Simulation summary

Compound, Symmetry, System, Method, Remark, Result
"gaseous N,N'-dimethylacetamidine (HMe-amd)", -, "C atom (bonded to 3 H and N; the higher in binding energy of 2 such), single molecule in vacuum", RPBE ΔSCF on r²SCAN+rVV10 geometries, -, "core-level C 1s binding energy (from the vacuum level, calibrated to one measured line) 291.36 eV; core-level C 1s binding-energy shift (relative to C bonded to 4 H in gaseous CH4) 0.52 eV"
(101)-oriented α-cristobalite SiO2 with a single-silanol surface concentration of 4.9 × 10¹⁴ cm⁻², -, "Br atom (in Br2HHfS; bonded to Hf; one of 2 alike) of the adsorbed product of the step O-HfBr3* + H2S → O-HfBr2(SH)* + HBr (earlier: HfBr4 binds at O-H and loses Br as HBr), surface coverage 0.61 nm⁻²", r²SCAN ΔSCF on r²SCAN+rVV10 geometries, "its lab check passed, but had no case like this; the product may have lower forms", "core-level Br 3d5/2 binding energy (from the vacuum level of the adsorbate-free surface, calibrated to one measured line) 74.82 eV"
hexagonal ruthenium (Ru), P63/mmc, "tensile axis ∥ [10-11], all other σij = 0", r2SCAN meta-GGA, -, volume change (at 10.6% tensile strain) 4.7 %; volume change (at 11.2% tensile strain) 4.5 %; volume change (at 12.5% tensile strain) -1.5 %
N_O in amorphous Ga-Zn oxide (Ga:Zn = 1:1), -, "oxygen position formerly bound to one gallium (1.83 Å) and three zinc atoms (1.97, 2.07, 2.31 Å)", HSE06 (relaxed in HSE06), "a learned potential made the glass; not checked against measurements, and a related check on crystals missed; one site in one model", effective correlation energy U 0.24 eV
cubic intermetallic IrAl, Pm-3m, "substrate-free layer, 0.64 nm thick, parallel to the (110) plane, 3 ML, T = 300 K, I ∥ [1-10]", PBEsol on rescaled r²SCAN geometries, not checked against measurements, ballistic conductance per width 7.07 G₀/nm; ballistic conductance per cross-sectional area 0.864 ×10¹⁵ S/m²; ratio to the bulk's ballistic conductance per area 2.69; ratio to the bulk's conductivity (at the same constant relaxation time) 2.01
N_O in amorphous In-Ga oxide (In:Ga = 3:1), -, "oxygen position formerly bound to one gallium (1.93 Å) and three indium atoms (2.14, 2.16, 2.27 Å)", HSE06 (relaxed in HSE06), "a learned potential made the glass; not checked against measurements, and a related check on crystals missed; one site in one model", transition level below conduction band (+1/0) 0.21 eV; transition level below conduction band (0/-1) 1.08 eV; transition level above valence band (+1/-1) 1.68 eV; transition level above valence band (+1/0) 2.12 eV; transition level above valence band (0/-1) 1.24 eV
vacuum-separated Hf0.5Zr0.5O2 (011) slab containing 3 cation planes and constructed from the nonpolar orthorhombic structure (space group Pbcn), -, "orientation given in the axes of a 4.9 × 5.7 × 5.2 Å cell, Hf planes alternating with Zr planes, both faces clean", HSE06 on r²SCAN+rVV10 geometries, not checked against measurements; it may have no barrier to the lower form; only metastable; the k-mesh can miss a band edge, ionisation energy (face with the higher vacuum level) 7.76 eV; ionisation energy (face with the lower vacuum level) 7.31 eV; electron affinity (face with the higher vacuum level) 2.93 eV; electron affinity (face with the lower vacuum level) 2.48 eV; calculated band gap (counting any surface states) 4.83 eV
"SrHfO3 (perovskite, 8 f.u. cell, 1 Ga in place of Hf, 1 F in place of O)", -, "most stable configuration found, fully relaxed, P1 symmetry, pseudocubic a ≤ b ≤ c", PBEsol on r²SCAN+rVV10 geometries, not checked against measurements, mean Born effective charge of Sr along a 2.51 e; mean Born effective charge of Sr along b 2.52 e; mean Born effective charge of Sr along c 2.51 e; mean Born effective charge of Hf along a 5.63 e; mean Born effective charge of Hf along b 5.62 e; mean Born effective charge of Hf along c 5.52 e
cubic niobium (Nb), Im-3m, Co diffusing interstitially, optB86b-vdW on r²SCAN geometries, the same calculation in r2SCAN missed its lab check, energy of the highest saddle above the substitutional guest 2.14 eV
ZrSiO4, I41/amd, "vacancy of Si, charge -4, atom: Zr with 8 O at 2.01 to 2.60 Å, 2.7 Å from the defect", PBEsol ΔSCF on r²SCAN geometries, "such values missed their lab check, which had only other elements", core-level Zr 3d binding-energy shift (relative to the perfect crystal) -1.78 eV
Ge-doped monoclinic Hf0.5Zr0.5O2 (P21/c) with 6.25% of cation sites doped and uncompensated O vacancies on 3.12% of O sites, -, "relaxed lattice parameters and positions (zero stress), one Hf15Zr15Ge2O62 SQS, no configurational averaging", r²SCAN+rVV10, -, effective coordination number of O 3.4; mean bond length of O 2.124 Å
elementary step Mo(cyclo[C(CH2CH2)CHCHCHCH])(ads) → Mo(ads) + cyclo[C(CH2CH2)CHCHCHCH](ads) on the Mo(110) surface, -, -, r²SCAN+rVV10//rev-vdW-DF2, "the same calculation in rev-vdW-DF2 missed its lab check; the barrier may be far too high, as the path may not begin at the reactant's lowest pose; DFT didn't follow the whole path", activation barrier from the adsorbed reactant 1.03 eV
"Pd–Hf pair (neutral atoms, isolated)", -, "different orbitals for different spins, lowest state found", scalar-relativistic CCSD(T), unlike r2SCAN's, net number of unpaired spins (1.4 Å apart) 0.00; net number of unpaired spins (1.5 Å apart) 0.00; net number of unpaired spins (1.6 Å apart) 0.00; net number of unpaired spins (1.8 Å apart) 0.00; net number of unpaired spins (2 Å apart) 0.00; net number of unpaired spins (2.2 Å apart) 0.00
monoclinic molybdenum oxytrichloride (MoOCl3), P21/c, -, rev-vdW-DF2, has imaginary modes; open d shells are described poorly without a U; on a k-mesh that can miss the band edges, calculated band gap 0.77 eV
amorphous oxide of In and Zn in the atomic ratio 1:2, -, "Zn atom (neighbours O at 1.92, 1.94, 2.06 and 2.09 Å; H at 1.94 Å; nearest metal Zn at 2.71 Å; 1.94 Å from the defect) at interstitial H (charge 0; as H on metal; nearest metals Zn at 1.8 Å, Zn at 1.8 Å, Zn at 1.9 Å, Zn at 2.8 Å and In at 3.2 Å)", HSE06 on r²SCAN geometries, a learned potential made the glass; the isotropic part lacks core polarization; this form is never the stable one in HSE06, isotropic ⁶⁷Zn hyperfine coupling -20.8 MHz; principal ⁶⁷Zn hyperfine value (smallest in size) -14.2 MHz; principal ⁶⁷Zn hyperfine value (middle in size) -23.1 MHz; principal ⁶⁷Zn hyperfine value (largest in size) -25.2 MHz
clean monoclinic HfO2(-111) surface, -, "band of the antisymmetric deformation of CH3 bonded to N (mixed with the umbrella of CH3 bonded to N; the higher in wavenumber of 2 such; 2 modes per cell) at the reacting site after the step SiMe3(NMe2) → SiMe3* + NMe2*, in-plane cell area of 1.3 nm²", GGA-PBEsol, such values missed their lab check in r2SCAN+rVV10; the product may have lower forms, harmonic wavenumber (intensity-weighted mean) 1463 cm-1
decomposition of surface-bound SiH2OC(CH3)(CHC(CH3)(O)) to adsorbed acetylacetonate and adsorbed SiH2 on cobalt (0001), -, acac: acetylacetonate, RPBE//rev-vdW-DF2, "the saddle has no imaginary mode on a rigid slab; the barrier may be far too high, as the path may not begin at the reactant's lowest pose", activation barrier from the adsorbed reactant 0.82 eV
oxygen interstitial (O_i) in amorphous Ga-Zn oxide with Ga:Zn = 5:1, -, "at a site where it rests at charge 0 as a peroxide ion, with O bonded to Ga at 2.00 Å, Zn at 2.32 Å, and O bonded to Ga at 1.89 Å, Ga at 1.93 Å, Fermi level at the conduction band minimum, against ½O2", HISS, "a learned potential made the glass; not checked against measurements, and a related check on crystals missed; one site in one model", formation energy (charge 0) 1.10 eV; formation energy (charge -2) -3.29 eV
gaseous Ir(O)H, -, name: hydridooxoiridium, PBE0-D3(BJ)//ωB97X-D3(BJ), "the singlet is spin-contaminated, so the true gap may differ much", electronic energy of the singlet relative to the triplet 0.22 eV
Ir(111)-(2×2) with 0.25 ML of O in fcc sites, -, "Cl atom (bonded to W, and to Ir of the surface; one of 2 alike) of intact adsorbed WCl5, surface coverage 0.98 nm⁻²", r²SCAN ΔSCF on r²SCAN+rVV10 geometries, "its lab check passed, but had no case like this; a bond of the surface opens", "core-level Cl 2p3/2 binding energy (from the Fermi level, calibrated to one measured line) 198.23 eV"
glassy Al2SiO5, -, "reaction Al-O + H2O → Al-OH + H-O of one molecule with one Al-O bond, one representative bond of length 1.87 Å between the attacked Al (bound to 5 O) and the departing O (bound to 4 Al, at 84°, 123° and 138° to the bond)", r²SCAN on r²SCAN+rVV10 geometries, "barely checked against measurements; a learned potential made the glass; other bonds change too; probably about 0.2 eV too low, to judge by coupled cluster on molecules; the search is unsure in glasses with a metal; the highest of 2 saddles; includes the molecule's move from another atom, where it may react more easily", activation barrier (from the molecule's lowest state beside the bond) 2.19 eV
non-crystalline InGaZnO4, -, "O atom (bonded to 1 In, 1 Ga and 1 Zn; 1.62 Å from the defect) at interstitial H (charge -1; as a hydroxyl; nearest metals In at 2.6 Å, Zn at 2.6 Å, Ga at 2.7 Å, In at 2.7 Å and In at 2.7 Å)", LAK on r²SCAN geometries, "such values missed their lab check; a learned potential made the glass; metals trap two of the electrons, and in HSE06 such forms are almost never as stable as charge +1", quadrupole coupling C_Q of ¹⁷O 4.03 MHz
product complex of the gas-phase reaction Al(CH3CH(CH3)O)(CH3)2 + HOSiH2OSiH2OH → Al(OSiH2OSiH2OH)(CH3)2 + CH3CH(CH3)OH, -, singlet; second reactant: a molecular model of a pair of neighbouring silanols; surface modeled: silica, ωB97X-D3(BJ), -, Al-O distance (bond that the reaction breaks) 1.94 Å; Al-O Mayer bond order (bond that the reaction breaks) 0.54; H-O distance (bond that the reaction breaks) 3.06 Å; H-O Mayer bond order (bond that the reaction breaks) 0.00; Al-O distance (bond that the reaction forms) 1.75 Å; Al-O Mayer bond order (bond that the reaction forms) 0.95
Ru2Si, Pnma, "Ru vacancy, site of multiplicity 4 and symmetry .m., lowest such form found", PBEsol + dilute-defect thermodynamics with r²SCAN vibrations, the same calculation in r2SCAN missed its lab check on diffusion in compounds, log10 of the equilibrium concentration per lattice site at 400 °C (stoichiometric crystal) -11.9; log10 of the equilibrium concentration per lattice site at 400 °C (0.2 at.% excess Ru) -13.4; log10 of the equilibrium concentration per lattice site at 400 °C (0.2 at.% excess Si) -10.3
an isolated pair of neutral Ru and Re atoms, -, "lowest electronic state found, relative to the separate atoms", scalar-relativistic Hartree-Fock, "not checked against measurements; lacks spin-orbit coupling, which matters here", interaction energy (1.1 Å apart) 140.7 eV; interaction energy (1.2 Å apart) 85.63 eV; interaction energy (1.3 Å apart) 52.08 eV; interaction energy (1.4 Å apart) 31.83 eV; interaction energy (1.5 Å apart) 19.84 eV; interaction energy (1.6 Å apart) 12.95 eV
a-InGaZnO (In:Ga:Zn = 3:2:1), -, "In atom (neighbours O at 2.08, 2.16, 2.18, 2.18 and 2.28 Å; H at 1.94 Å; nearest metal Ga at 3.09 Å; 1.94 Å from the defect) at an O vacancy holding one H (charge -1; as H on metal; the missing O was bonded to 3 In and 1 Ga; nearest metals Ga at 2.0 Å, In at 2.3 Å, In at 2.3 Å, In at 2.8 Å and Zn at 3.5 Å)", HSE06 ΔSCF on r²SCAN geometries, "not checked against measurements; a learned potential made the glass; it may ionize in a larger cell; metals trap two of the electrons, and in HSE06 such forms are almost never as stable as charge +1; includes a lasting rearrangement of the glass; without the cell's charged background, about 0.2 eV higher per unit of positive charge", core-level In 3d binding-energy shift (relative to its element's mean in the defect-free film) -0.22 eV
a-InGaZnO (In:Ga:Zn = 2:1:1), -, "O atom (bonded to 3 In; 3.24 Å from the defect) at an O vacancy (charge +2; the missing O was bonded to 2 In and 1 Ga; nearest metals In at 2.3 Å, Ga at 2.4 Å, In at 2.4 Å, In at 2.7 Å and Ga at 3.5 Å)", r2SCAN meta-GGA, such values missed their lab check; a learned potential made the glass; includes a lasting rearrangement of the glass, quadrupole coupling C_Q of ¹⁷O 3.57 MHz; field-gradient asymmetry η 0.14
amorphous In-Ga-Zn oxide (In:Ga:Zn = 10:1:1), -, "In atom (bonded to 6 O; 2.24 Å from the defect) at an O vacancy (charge +2; the missing O was bonded to 3 In and 1 Zn; nearest metals Zn at 2.1 Å, In at 2.2 Å, In at 2.3 Å, In at 2.3 Å and Ga at 3.4 Å)", LAK on r²SCAN geometries, "such values missed their lab check, which had only other elements; a learned potential made the glass", quadrupole coupling C_Q of ¹¹⁵In 224 MHz
fivefold site of GaF3(01-12), -, "reaction Ga* + 3 F* + 2 Hhfac(g) → Ga vacancy + GaF(hfac)2(g) + 2 HF(g) at a top Ga atom (originally bonded to 5 F), surface area of 2.01 nm² per cell", HSE06-D3(BJ)//r²SCAN+rVV10, r2SCAN+rVV10 missed its lab check on which materials etch, overall reaction energy per atom removed 3.24 eV
an isolated pair of neutral Os atoms, -, "lowest electronic state found, head-on collision, by centre-of-mass energy", scalar-relativistic Hartree-Fock, not checked against measurements, distance of closest approach (at 300 eV) 0.996 Å; distance of closest approach (at 1000 eV) 0.768 Å; distance of closest approach (at 3000 eV) 0.583 Å
amorphous oxide of In and Ga in the atomic ratio 2:1, -, "Ga atom (bonded to 4 O at 1.83 to 1.88 Å), no defects, quench #1", r2SCAN meta-GGA, "such values missed their lab check; a learned potential made the glass; the sign means little, as η is near 1", quadrupole coupling C_Q of ⁷¹Ga -8.9 MHz; field-gradient asymmetry η 0.90
gaseous AlCl3(NCMe), -, name: (acetonitrile)trichloroaluminium, ωB97M-V//ωB97X-D3(BJ), -, Cl 3p share of the orbital emptied by vertical ionization 100 %; root-mean-square radius of the orbital emptied by vertical ionization 2.3 Å